According to drift-diffusion with the PBEsol barrier (HSE06 oxide band edges), the TiC-gated stack (high-k: 1.8 nm HfO2, IL: 0.77 nm SiO2) incorporating 1 N (O plane) and 4 Hf (contact plane) has a VGS(th) of -0.381 V and a number of channel carriers per unit area of 16.7 10¹²/cm².
According to our DFT code (r²SCAN), TaC on 2.6 nm HfO2 and 0.4 nm SiO2, cap plane with 1 Y, oxygen plane with 2 N has a VGS(th) of 0.127 V, a base-10 logarithm of the gate leakage current density of -4.93 A/cm² and a gate effective work function of 4.33 eV.
According to our DFT code (PBE), WC/HfO2/SiO2 (t_HfO2 = 2.6 nm, t_SiO2 = 0.7 nm, contact plane with 2 Re) has a VGS(th) of 0.149 V, a base-10 logarithm of the gate leakage current density of -6.76 A/cm², a number of channel carriers per unit area of 7.43 10¹²/cm², a gate effective work function of 4.37 eV and a W_sep of 2.11 J/m².
At the drift-diffusion with the PBEsol barrier (HSE06 oxide band edges) level, the TiN electrode on a bilayer dielectric of 1.2-nm-thick HfO2 and 0.4-nm-thick SiO2 with 2 carbon and 1 nitrogen atoms in the oxygen plane shows a VGS(th) of 0.285 V and a number of channel carriers per unit area of 9.86 10¹²/cm².
According to VASP (PBE), the HfN electrode on a bilayer dielectric of 2.4-nm-thick HfO2 and 0.5-nm-thick SiO2 with 2 carbon and 1 nitrogen atoms in the oxygen plane has a VGS(th) of 0.145 V, a base-10 logarithm of the gate leakage current density of -4.70 A/cm² and a gate effective work function of 4.35 eV.
According to VASP (PBE), the MoC electrode on a dielectric bilayer of 2.3 nm HfO2 and 0.4 nm SiO2 with 1 scandium, 3 nitrogen and 2 rhenium atoms in the capping, oxygen and contact planes respectively has a VGS(th) of 0.443 V, a base-10 logarithm of the gate leakage current density of -5.14 A/cm² and a gate effective work function of 4.64 eV.